Formula  Symmetry  System  Method  Remark  Result
STeW  R3m  sheet, 1L  rVV10  doubtful  mean electron effective mass 0.46 electron masses
Al2DySi2  P-3m1  -  HSE  not the ground state  density of states within about 0.2 eV of the Fermi level 0.288 states/eV per atom; spin polarisation near the Fermi level 10.78 %; largest spin moment on one atom 5.066 μB
Ba2AuP  Fm-3m  (110) surface, 16.5 Å film  MS1  doubtful: it includes the strain energy of another functional's geometry  surface energy 0.48 J/m²
SiSnTe3  P-31m  -  rVV10  -  volume 32.5 Å³ per atom
Ca4PbGeO8  Cmmm  -  r²SCAN  doubtful: the cell and its end members may not have kept one structure  energy of mixing from Ca2GeO4 and Ca2PbO4 in the I4/mmm structure 13.57 meV/atom
Mo2NbSe4Te2  -  neutral vacancy on the Te sublattice in a sheet, 27-atom host supercell  r2SCAN+SOC  -  density of states within about 0.4 eV of the Fermi level 0.443 states/eV per atom
As3Ga2In4N3  P3m1  -  LDA  -  density of states within about 0.4 eV of the Fermi level 0.152 states/eV per atom
Al4O7Sr  C2/c  substitutional Ni on the Al site (site 1 of 2), 1 of 8 replaced  r²SCAN  -  net spin moment of the cell 3 μB; largest spin moment on one atom 1.969 μB
MgV2Ir3  P4/mmm  -  GGA-PBEsol  without LO-TO splitting  highest zone-center phonon frequency 308 cm⁻¹
Ca6IrSr2(111)  Fm-3m  6.5 Å thick layer  r²SCAN  -  surface energy 0.39 J/m²
Ag2NbPd9  P4/mmm  neutral antisite Ag on the Pd sublattice (site 2 of 4), 24-atom supercell, referenced to the pure elements  TM  doubtful: it includes the strain energy of another functional's geometry  formation energy -0.14 eV
ScZrNi2  Fm-3m  neutral Sc vacancy, 32-atom cell  mBEEF  -  density of states within about 0.4 eV of the Fermi level 0.760 states/eV per atom
CuGeSc(10-10)  P-62m  16.7 Å thick layer  r²SCAN  -  work function 3.09 eV
C2Cr4GeIn  P-6m2  substitutional Al on the Ge site, 1 of 4 replaced  PET-OMat-S (machine-learned potential)  -  substitution energy -0.21 eV
MgNiSc(110)  P4/mmm  6.7 Å thick layer  TASK  -  work function 3.30 eV
Sc2ZrCo3  P4/mmm  (101) surface, 11.8 Å film  r²SCAN  -  work function 3.54 eV
C2GaPZr4  P-6m2  -  HSE  doubtful: it includes the strain energy of another functional's geometry  formation energy -1.06 eV per atom
In7P6Sb  P1  -  HSE  -  computed widest gap near the Fermi level 0.796 eV; computed gap between filled and empty levels 0.796 eV
WZnAl2  I4/mmm  Ge substituting for Al, 1 in 18  TPSS  doubtful: it includes the strain energy of another functional's geometry  substitution energy 0.63 eV
Pd3Ti2(010)  Cmcm  7.0 Å thick layer  r²SCAN  -  work function 4.31 eV
CaO  P63/mmc  (0001) surface, 9.5 Å film  GGA-PBEsol  -  ionization potential 4.45 eV
Ag4Cu  I4/m  (100) surface, 9.5 Å film  r2SCAN+SOC  -  work function 4.04 eV
AgPt4  -  (101) film, slab thickness ca. 10 Å, Miller indices {531} in the underlying cubic lattice, Pd substitution at the outermost Pt positions  GGA-PBEsol  -  mean distance to the nearest neighbour 2.666 Å; height between the outermost atoms 8.931 Å; distance from a replaced site to the nearest atom of the rest of the film 2.634 Å
CuGa3Pd4Y2  C222  substitutional Li on the Pd site (site 2 of 3), 1 of 12 replaced  r²SCAN  -  density of states within about 0.4 eV of the Fermi level 0.506 states/eV per atom
NiTeS2  R-3m  -  r²SCAN  -  volume 19.7 Å³ per atom
Ge11SiSn4  P3m1  substitutional Pb on the Sn site (site 3 of 4), 1 of 12 replaced  r²SCAN  -  lattice constant a 4.157 Å; lattice constant c 27.50 Å; mean distance from the doped site to its 4 nearest neighbours 2.669 Å; change in volume per atom 0.453 %
A15 GeV3  -  substitutional Be on the Ge site, 1 of 8 replaced  GGA-PBEsol  -  substitution energy 1.85 eV
CoCu2Pt3(110)  Pmm2  4.3 Å thick layer  HSE  -  density of states within about 0.2 eV of the Fermi level 0.327 states/eV per atom; largest spin moment on one atom 2.463 μB
MgNiTi  P4/nmm  -  GGA-PBEsol  -  density of states within about 0.4 eV of the Fermi level 0.786 states/eV per atom
AuInSn2  R3m  -  PET-OMAD-S (machine-learned potential)  doubtful: it relaxed to a cell whose proportions differ from the given one's by over 8%  lowest optical phonon at the zone centre (negative if imaginary) 73.65 cm⁻¹
CoFe5Ni4  P4/m  -  SevenNet-l3i5 (machine-learned potential)  doubtful: it relaxed to a cell whose proportions differ from the given one's by over 8%; without LO-TO splitting  highest zone-center phonon frequency 237 cm⁻¹
Co2Fe7  P-3m1  -  optPBE-vdW  -  net magnetic moment 2.26 μB per atom